First-principles data

| crystal | symmetry | functional | remark | alloy formation enthalpy from the Fd-3m parent compounds Y2Ir2O7 and In2Ir2O7 [meV/atom] |
|---|---|---|---|---|
| YInIr2O7 | Imma | AM05 | doubtful: it includes the strain energy of another functional's geometry | -3.625 |